Calculated properties

| Compound | Symmetry | System | Functional | Remark | Result | experiment |
|---|---|---|---|---|---|---|
| Mo3TaS6Se2 | P-6m2 | Cl incorporated on the S sublattice (site 3 of 3), 1/18 substitution | MVS | - | electronic density of states near the Fermi level (within about 0.4 eV) 0.331 states/eV per atom | - |
| Cu2PtRh(11-20) | R3m | 8.0 Å thin film | r²SCAN+SOC | doubtful | electronic density of states near the Fermi level (within about 0.2 eV) 1.124 states/eV per atom | - |
| Bi3Ga3Zr10 | P-62m | neutral Bi-on-Zr antisite (next to 3 Bi, 2 Ga and 10 Zr), 32-atom cell, chemical potentials of the pure elements | TM | doubtful: it includes the strain energy of another functional's geometry | formation energy 1.8 eV | - |
| rock-salt yttrium phosphide | Fm-3m | Te incorporated on the P sublattice, 1/16 substitution | PBEsol | - | electronic density of states near the Fermi level (within about 0.4 eV) 0.133 states/eV per atom | - |
| cobalt (Co) | P6/mmm | (0001) facet, 10.4 Å thin film | HSE06 | doubtful: the cells may be in different spin or electronic states, so their differences needn't come from the stated change | electronic density of states near the Fermi level (within about 0.2 eV) 0.241 states/eV per atom; DOS spin polarization near E_F -13.78 % | - |
| SnIn3(111) | Pm-3m | 13.6 Å thin film | r²SCAN+SOC | - | work function Φ 4.0 eV | - |
| RhCoAs2(010) | P21/m | 3.5 Å thin film | r²SCAN | doubtful | electronic density of states near the Fermi level (within about 0.2 eV) 0.605 states/eV per atom | - |
| Ga2MgCa5 | Fmmm | Cd incorporated on the Ca sublattice (14-fold site), 1/20 substitution | r²SCAN | - | a 11.45 angstrom; lattice constant b 11.46 angstrom; c-axis lattice parameter 15.21 angstrom; average distance from the dopant site to its 14 nearest neighbors 3.494 angstrom; change in average atomic volume -1.654 % | - |
| Pd2AsTe | P-6m2 | (11-20) surface, 7.9 Å film | HSE06 | - | electronic density of states near the Fermi level (within about 0.2 eV) 0.374 states/eV per atom | - |
| LaIrCoO6 | P312 | (11-20) surface, 5.0 Å film | r²SCAN+rVV10 | - | ionization potential 6.3 eV | - |
| Ru2LaBaGe2 | P4mm | neutral vacancy on the Ge sublattice (site 1 of 2), 24-atom host supercell | PBEsol | doubtful: the average over energy may be far from the value at the Fermi level itself, and can even change the other way | electronic density of states near the Fermi level (within about 0.4 eV) 0.675 states/eV per atom | - |
| SnZr2(001) | Pnma | 4.6 Å thin film | PBEsol | - | electronic density of states near the Fermi level (within about 0.2 eV) 1.188 states/eV per atom | - |
| MnLi2Br4 | Cmmm | Se incorporated on the Br sublattice (5-fold site), 1/16 substitution | r²SCAN | - | a 7.792 angstrom; lattice constant b 10.97 angstrom; c-axis lattice parameter 3.870 angstrom; average distance from the dopant site to its 5 nearest neighbors 2.593 angstrom; change in average atomic volume -0.772 % | - |
| HfZr3Bi4 | Pmmn | As substituting for Bi (site 1 of 3), 1 in 16 | r²SCAN | - | electronic density of states near the Fermi level (within about 0.4 eV) 0.537 states/eV per atom | - |
| lead sulfide (PbS) | P63/mmc | - | PBEsol | - | a 4.059 angstrom; c-axis lattice parameter 7.271 angstrom; ρ_calc 7.661 g/cm^3; average nearest-neighbor distance 2.966 angstrom; minimum distance between any two atoms 2.966 angstrom | PbS (cubic, Fm-3m): density 7.5 g/cm³ |
| Al4AuSc5(110) | P4/mmm | 9.5 Å thin film | HSEsol | - | electronic density of states near the Fermi level (within about 0.2 eV) 0.484 states/eV per atom | - |
| Mo3Cr6V3Ge4 | P1 | - | HSE06 | doubtful: it includes the strain energy of another functional's geometry | mixing energy relative to Cr3Mo3Ge2 and V3Cr3Ge2 in the R32 structure -2.327 meV per atom | - |
| Co4Ta3Ge2Si2 | Immm | - | r²SCAN | - | mean atomic volume 13 Å3/atom | - |
| Zn3AuSr(100) | I4mm | 8.5 Å thin film | PBEsol | - | electronic density of states near the Fermi level (within about 0.2 eV) 0.543 states/eV per atom | - |
| AlB2 | P6/mmm | - | vdW-DF2 | - | electronic density of states near the Fermi level (within about 0.4 eV) 0.125 states/eV per atom | - |
| HfTl2Se3 | P21/m | isolated sheet, 2-layer | vdW-DF3-opt2 | - | calculated direct band gap 0.690 eV | - |
| Cu2Mg(10-10) | P63/mmc | 4.3 Å thin film | r²SCAN+D3(BJ)-ATM | doubtful | electronic density of states near the Fermi level (within about 0.2 eV) 0.375 states/eV per atom | - |
| AuNi5Se8 | I-4m2 | - | mTASK | - | electronic density of states near the Fermi level (within about 0.4 eV) 0.555 states/eV per atom | - |
| SiSb2Te4 | R-3m | isolated sheet, layer count 1 | r²SCAN+rVV10 | - | electron affinity χ 4.1 eV | - |